Simulation summary

Calculations on the reaction Cu(acac)* → Cu(CH3C(O)CHC(CH2)O)* + H* on Al/Cu-terminated η2-CuAl(001) (axes b < c < a) (acac: acetylacetonate) with RPBE//rev-vdW-DF2 yield an activation energy (E$_a$) relative to the adsorbed reactant state of 0.93 eV. Calculations on the reaction AlH3(N(CH3)3)* → AlH3* + N(CH3)3* on Al-terminated RuAl(100) precovered with 3.1 (Cp) per nm² (surface cell area 1.61 nm²) with r2SCAN+rVV10//rev-vdW-DF2 (remark: the same calculation in rev-vdW-DF2 missed its lab check on clean surfaces' barriers; no saddle, and the path may rise further) yield a maximum energy along the proposed reaction path, relative to the adsorbed reactant of 0.97 eV and an E$_{max}$(proposed path) − E(gas-phase reactant) of -0.41 eV. Calculations on an O vacancy near the interface between monoclinic ZrO$_2$(001) and amorphous SiO$_2$, ZrO$_2$ on top (1.9 Å from interface 2 in a-SiO$_2$, coordinated by 2 Si) with HSE (remark: one site in one model) yield a net spin moment of the cell at charge +2 of 0.00 μB and a shortest Si-Si distance across the vacancy in charge state +2 of 4.97 angstrom. With HSE, we obtain for Ge replacing Mg (Ge$_{Mg}$) in MgO (magnesium monoxide) (Fm$\bar{3}$m, no. 225) (charge +1, spin 1/2, about Oh symmetry, nucleus: O with 1 Ge at 2.08 Å and 5 Mg at 2.13 to 2.15 Å, 2.08 Å from the atom with the most spin, mean of 6 alike) (remark: this charge is never the stable one) a l = 1 component of the spin population in the atom's PAW sphere of 0.072 electrons. Calculations on a Ga atom (bonded to 4 O; 3.67 Å from the defect) at an O vacancy (charge 0; the missing O was bonded to 3 Ga; nearest metals Ga at 1.5 Å, Ga at 1.7 Å, Ga at 2.4 Å, Ga at 3.1 Å and Ga at 3.4 Å) in a-GaZnO (Ga:Zn = 5:1) with LAK on r2SCAN geometries (remark: such values missed their lab check; a learned potential made the glass) yield a C_Q(⁷¹Ga) of 7.6 MHz. Calculations on Be on C's site next to N on C's site in C (Fd-3m) (charge 0, spin 1/2, about Cs symmetry, nucleus: C with 3 C at 1.49 to 1.51 Å and 1 Be at 1.77 Å, with the most spin) with HSE yield a ¹³C isotropic hyperfine parameter a$_{iso}$ of 88.4 MHz, a ¹³C anisotropic hyperfine parameter b (A∥ = a + 2b) of 44.7 MHz, an integrated spin magnetization in the atom's Voronoi volume of 0.365 electrons, a l = 0 projected spin population in the atom's PAW sphere of 0.020 electrons and a l = 1 component of the spin population in the atom's PAW sphere of 0.242 electrons. Calculations on Be-Zr co-doped wurtzite GaN with 8.33% Be and 8.33% Zr on the cation sites (zero stress, single Ga$_{40}$Be$_4$Zr$_4$N$_{48}$ SQS, lowest-energy unconstrained switching path found, 48 f.u. reversed) with HSE06 on r2SCAN+rVV10 geometries yield a theoretical E$_g$ (at the transition state) of 3.0 eV. With HSE06 on r2SCAN geometries, we obtain for an O atom (bonded to 4 In at 2.15 to 2.25 Å) in a-InZnO (In:Zn = 5:1) (defect-free, melt-quenched sample 6) (remark: such values missed their lab check; a learned potential made the glass) a ¹⁷O quadrupolar coupling constant C_Q of -1.73 MHz. With optB88-vdW//rev-vdW-DF2, we obtain for the reaction Ru(C2H5)Cp(CO)2* → Ru(C2H5)(CO)2* + (Cp)* on Ru(10-15) precovered with 8.9 O per nm² (surface cell area 1.69 nm²) (remark: the same calculation in rev-vdW-DF2 missed its lab check on clean surfaces' barriers; the layer has a lower arrangement that the search missed; the layer rearranges into a higher form than its reference, and a lower one may exist; the search may have missed a lower arrangement of the layer; DFT didn't follow the whole path) a transition-state level on the energy profile, with the gas-phase reactant as zero of -0.25 eV. Calculations on the band of the torsion of OH bonded to Si (the lower in wavenumber of 2 such; one mode per cell) at the reacting site after the step O-SiMe3* + SiH2(NEt2)2 → O-SiH2(NEt2)* + SiMe3(NEt2) (earlier: SiMe3(NMe2) binds at O-H and loses NMe2 as HNMe2) on α-cristobalite SiO$_2$(101) slab bearing 4.9 single silanols (≡Si-OH) per square nanometer of surface (cell area 1.6 nm²) with GGA-PBEsol (remark: such values missed their lab check in r2SCAN+rVV10; the product may have lower forms) yield a harmonic normal-mode frequency of 882 1/cm. Calculations on InAlP$_2$:Si (P-4m2, 12.5% of Al sites, [Si] = 1.4×10²¹ cm⁻³) (chemically ordered alloy, periodic neutral impurities, r2SCAN lattice of the undoped host, spin-orbit coupling neglected) with HSE06 on r2SCAN geometries (remark: this method missed its lab check; the Fermi level is uncertain; the sampled k-points may miss some valleys) yield a Fermi energy measured from the top of the valence band of 2.557 eV. With r2SCAN+rVV10, we obtain for GaN in the flat-layer P6_3/mmc-type hexagonal structure (planarity imposed), with Be on 16.7% and Si on 16.7% of cation sites (stress-free, Ga$_{32}$Be$_8$Si$_8$N$_{48}$ SQS supercell, one configuration) a mean Bader net atomic charge on gallium of 1.70 e, a mean Bader net atomic charge on beryllium of 1.74 e, a mean Bader net atomic charge on silicon of 3.13 e and a mean Bader net atomic charge on nitrogen of -1.95 e. Calculations on a shorted capacitor of wurtzite Al0.67Sc0.33N (0001) between W(110) electrodes (8 cation planes thick, ordered alloy with zigzag chains of the rarer cation, bcc W strained to fit the film, abrupt single-domain model, with 1 N added for each outermost cation at its top interface, polarized away from the top interface, planes counted from the interface that the polarization points away from) with r2SCAN+rVV10 (remark: not checked against measurements; an electrode reconstructed) yield a Fermi-level density of states of cation layer 1 of 0.0071 per eV per cation, a Fermi-level density of states of cation layer 2 of 0.0010 per eV per cation, a Fermi-level density of states of cation layer 3 of 0.00016 per eV per cation, a Fermi-level density of states of cation layer 4 of 6.4e-05 per eV per cation, a Fermi-level density of states of cation layer 5 of 0.00028 per eV per cation and a Fermi-level density of states of cation layer 6 of 0.0012 per eV per cation. Calculations on vacancy-mediated migration of Os in AlIr (Pm$\bar{3}$m, no. 221) (starting from Os_Al + V_Al, lowest-energy pair with Os moved to the Ir site) with optB86b-vdW on r2SCAN geometries (remark: the same calculation in r2SCAN missed its lab check; an upper bound) yield a diffusion activation energy at constant vacancy concentration of 1.58 eV. Calculations on the reaction Si2H6* + Br* → SiH3SiH2* + HBr* on Si-terminated TaSi2(10-12) precovered with 7.9 Br per nm² (1.53 nm² cell) with RPBE//rev-vdW-DF2 (remark: not checked against measurements; the surface itself rearranges; it may split as it lands; the layer rearranges into a higher form than its reference, and a lower one may exist; an adsorbed state may be short-lived; the layer has a lower arrangement that the search missed; may include a further rebuilding of the surface) yield a reaction energy at infinite separation of the adsorbed species of 0.71 eV. With r2SCAN+rVV10 on rescaled r2SCAN geometries, we obtain for an interstitial P atom (P$_{i}$) in Ni$_2$Si (dinickel silicide) (Pnma, no. 62) (most stable site, P takes a site of Si and pushes that atom out, P next to 9 Ni, host Ni/Si displaced off the lattice sites, P taken from P2 gas) (remark: not checked against measurements; the lowest interstitial has a host atom off its site, which may take a high barrier to reach; in the undisturbed crystal it would dissolve less, bind to vacancies more strongly and perhaps move faster) a solution energy without ZPE correction of 2.19 eV and a dissolution energy with r2SCAN zero-point correction of 2.24 eV. With HSE06 ΔSCF on r2SCAN+rVV10 geometries, we obtain for a C atom (bonded to 2 O and C) of intact adsorbed acetic acid on bare (110) face of In$_{0.5}$Ga$_{0.5}$As (0.69 nm⁻² coverage) (remark: its lab check passed, but had no case like this; the alloy is an ordered stand-in; less sure, as electrons probably drifted into a level that the hole pulls down) a C 1s core ionization energy (relative to the vacuum level of the surface with no adsorbate, calibrated using one experimental peak) of 293.90 eV. Calculations on the reaction AlH(CH3)2* → AlH(CH3)* + CH3* on Al/Co-terminated CoAl(110) precovered with 14.3 Al per nm² (0.91 nm² cell) with optB88-vdW//rev-vdW-DF2 (remark: the same calculation in rev-vdW-DF2 missed its lab check on clean surfaces' barriers; it may split as it lands) yield an activation energy (E$_a$) relative to the adsorbed reactant state of 0.15 eV. Calculations on a Hf atom (bonded to 6 O at 2.05 to 2.23 Å; 2.4 Å from the defect's centre; 5.6 Å into the amorphous HfO2 from the interface) at an O vacancy (charge +2; 6.2 Å into the amorphous HfO2 from the interface) in a stack of amorphous HfO$_2$ on single-layer WS$_2$ with PBEsol ΔSCF on HSE06+D3(BJ) geometries (remark: atoms' shifts narrowly missed their lab check; one small model of the interface; includes a wider rearrangement of the stack; the frozen core made Hf's shifts 21% too large in test molecules) yield a ΔBE(Hf 4f) vs. the interior mean of defect-free amorphous HfO$_2$ of 0.86 eV, an initial-state (IS) core-level shift ΔE$_{IS}$ of Hf 4f, with the mean binding energy inside the defect-free amorphous HfO$_2$ taken as zero of 0.92 eV and a screening contribution to the Hf 4f binding-energy shift with respect to the average inside the a-HfO$_2$ without the defect of -0.06 eV. With ωB97M-V/SMD//B3LYP-D4, we obtain for the aqueous cleavage of the Si-Si bond of SiH(SiH3)2-SiH3 (a cluster model of silicon) by OH⁻ (4 further explicit waters, etchant at 1 mol/L, associative path) (remark: this method missed its lab check) a Gibbs free energy of association of the separated reactants into the reactant complex at 25 °C of 29.0 kJ mol⁻¹, a Gibbs energy of activation Δ‡G for TS1 measured from the isolated reactants (formation of the Si-O bond, 25 °C) of 46.0 kJ mol⁻¹, a ΔG of the first intermediate (adduct) vs. separated reactants at 25 °C of 37.9 kJ mol⁻¹, a ΔG$_{TS2}$ (Si-Si breaking, T = 25 °C, relative to the free reactants) of 57.3 kJ mol⁻¹, a Gibbs free energy change at 25 °C from the separated reactants to the second intermediate, with the bond broken and a new group bonded to the central atom of 46.9 kJ mol⁻¹ and a ΔG(TS3, H transfer) vs. separated reactants at 25 °C of 47.4 kJ mol⁻¹. Calculations on Mg on Si's site next to interstitial H in beta-Si3N4 (P63/m) (net spin 1 μB at charge -2 and 0 μB at charge -3) with HISS + one-dimensional multiphonon theory with HSE06 coupling (remark: one charge is never the lowest (negative U); it has rearranged away from the named sites; the pair isn't bound at some charges; one vibration describes it poorly; the repulsion is overstated; depends on where the coupling is taken; such values missed their lab check badly, and real capture can be far faster) yield a direct nonradiative multiphonon electron capture cross section at room temperature, initial charge state -2 of 2.9e-21 cm². Calculations on the product complex of the gas-phase protolysis Pt(CH3)3Cp + HI → Pt(CH3)3I + CpH (spin multiplicity 1) with ωB97M-V//ωB97X-D3(BJ) (remark: not checked against measurements) yield an enthalpy relative to the separated reactants at 298 K of -52.0 kJ mol⁻¹. Calculations on an O atom (bonded to 3 In and 1 Zn at 1.94 to 2.50 Å) in a-InZnO (In:Zn = 2:1) (defect-free, melt-quenched sample 7) with HSE06 on r2SCAN geometries (remark: such values missed their lab check; a learned potential made the glass) yield a ¹⁷O quadrupolar coupling constant C_Q of -2.55 MHz. Calculations on a freestanding (101)-oriented HfO$_2$ thin film 8 cation layers thick, cut from the ferroelectric orthorhombic Pca2_1 phase (polarization along c, per 36 Å² cell: 1 H$_2$O on each side, 1 H⁺ removed from the positive side and added to the negative side) with HSE06 on r2SCAN+rVV10 geometries (remark: not checked against measurements; the bare film is only metastable; sensitive to the arrangement of H) yield a Δ(E$_{vac}$ − E$_{VBM}$) relative to the bare film (bulk VBM, mean of the two faces) of -0.28 eV. With DFT-LDA, we obtain for wurtzite Zn0.67Mg0.33O with Na on 8.33% of the cation sites and compensating vacancies on 4.17% of the O sites (stress-free, one quasi-random Zn28Mg16Na4O46 cell, single domain) (remark: not checked against measurements) an elastic stiffness C$_{11}$ of 169 GPa, an elastic stiffness C$_{12}$ of 101 GPa, an elastic stiffness C$_{13}$ of 88 GPa, an elastic stiffness C$_{33}$ of 155 GPa and an elastic stiffness C$_{44}$ of 35 GPa. With G0W0 from r2SCAN + r2SCAN relaxation energies, we obtain for an interstitial Au atom (Au$_{i}$) in Al$_7$BN$_8$ (Cm, no. 8) (alloy with an ordered atomic arrangement) (remark: a lower state may be missing; spin-orbit coupling matters here, and is left out; less sure for a partly filled d or f shell; the host's gap may be too narrow; not converged with the cell's size; not checked against measurements) a charge-state transition level (+1/−1) referenced to the VBM of 3.98 eV. With rev-vdW-DF2, we obtain for the dissociation of SiF$_4$* into SiF$_3$* and F* on the Si-terminated Mo$_3$Si(110) surface precovered with 14.8 Si atoms/nm² (surface cell area 1.35 nm²) (remark: not checked against measurements; the surface itself rearranges; the layer rearranges into a higher form than its reference, and a lower one may exist; an adsorbed state may be short-lived; the layer has a lower arrangement that the search missed) a reaction energy at infinite separation of the adsorbed species of -0.44 eV. Calculations on polar Pca2₁ HfO$_2$ with cation-site Y and anion-site H fractions of 6.25% and 3.12% respectively (stress-free, one Hf$_{30}$Y$_2$O$_{62}$H$_2$ SQS, monodomain, 1 = long axis, 3 = polarization direction with fluorite as the nonpolar reference) with GGA-PBEsol (remark: not checked against measurements) yield an elastic stiffness C$_{44}$ of 87 GPa, an elastic stiffness C$_{55}$ of 85 GPa and an elastic stiffness C$_{66}$ of 123 GPa. With harmonic transition-state theory on optB88-vdW//rev-vdW-DF2, we obtain for Ni(tmeda)Cl$_2$* + Al(CH$_3$)$_3$* → Ni(tmeda)Cl* + Al(CH$_3$)$_3$Cl* over Al-terminated Ni$_2$Al$_3$(10$\bar{1}$1) (tmeda: tetramethylethylenediamine) (remark: the same calculation in rev-vdW-DF2 missed its lab check on barriers; only an estimate, as no saddle converged) a lg(k$_f$/s⁻¹) at 200 °C, site-normalised, unit coverages of 5.5, a lg(k$_f$/s⁻¹) at 300 °C, site-normalised, unit coverages of 6.9, a lg(k$_f$/s⁻¹) at 400 °C, site-normalised, unit coverages of 8.0 and a log10 of the reverse rate coefficient in s⁻¹ per surface site at 300 °C, for unit coverages of the reacting species of 3.9. With HSE06 on r2SCAN geometries, we obtain for an extra Ru atom in amorphous As2Se3 (charge 0, mean over cells' lowest sites) (remark: not checked against measurements; a learned potential made the glass; the guest binds to a flaw of the glass in some cells) an E$_{sol}$ vs. isolated Ru atom of -5.91 eV. Calculations on near-interface oxygen vacancy in a-ZrO$_2$/a-Al$_2$O$_3$ (1.9 Å from interface 1 in a-Al$_2$O$_3$, coordinated by 3 Al) with HSE (remark: one site in one model; shallow levels aren't counted; includes a wider rearrangement of the stack; a lower structure may be missing) yield an equilibrium trap charge state with E$_F$ at E$_v$ of a-ZrO$_2$ of 2 e and a stable defect charge for the Fermi level at the bottom of the conduction band of amorphous ZrO$_2$ of 0.00 e. Calculations on vacancy-mediated migration of K in Zr (zirconium) (P6$_3$/mmc, no. 194) (replacing zirconium, with a zirconium-site vacancy as its partner) with RPBE on r2SCAN geometries (remark: the same calculation in r2SCAN missed its lab check on differences between solutes) yield a diffusion activation energy at the equilibrium vacancy concentration of 2.40 eV and a diffusion activation energy at constant vacancy concentration of 0.35 eV.